First-principles data

According to one-shot HSE06 on r2SCAN+rVV10 orbitals and geometries, an unsupported (111) nanosheet comprising 5 cationic layers of c-HfO2 (Fm-3m) (at +1.5% biaxial strain, bare, held to its symmetry) (remark: not checked against measurements) has an energy of the equally strained crystal that it was cut from relative to the bulk monoclinic (P21/c) phase without strain of 252.5 meV per cation.

According to r2SCAN on r2SCAN+rVV10 geometries, a freestanding (001)-oriented tetragonal Hf0.5Zr0.5O2 (P42/nmc) thin film with a thickness of 6 cation layers (indexed on a 3.6 × 3.6 × 5.2 Å cell, Hf and Zr in alternate planes, at +1.5% biaxial strain, bare, held to its symmetry) (remark: not checked against measurements) has an energy of the equally strained crystal that it was cut from relative to the bulk monoclinic (P21/c) phase without strain of 134.3 meV per cation.